DFT results

DFT (r2SCAN) gives hexagonal Hf₃Mo₃As₂P (space group P6̄2m) (remark: metallic, and in good metals electrons carry most of the heat) a K/μ of 1.74, a longitudinal elastic wave velocity (v_l) of 5.60 km/s, a v_t of 3.19 km/s, an average speed of sound of 3.55 km/s, a Debye temperature θ_D of 416 K and a minimum lattice thermal conductivity of 1.0 W/(m·K).
r²SCAN+U shifted to the HSE06 gap gives monoclinic Ba₂MnO₃ (space group C2/c) a direct absorption onset at α = 1 μm⁻¹ of 3.53 eV, a calculated blueshift of the absorption onset from the bandgap of 0.04 eV, a direct absorption onset at α = 10 μm⁻¹ of 4.08 eV, a direct absorption coefficient at 589 nm of 0.00 per μm and an ideal solar cell efficiency η (thickness L = 0.5 μm, direct absorption) of 1.1 %.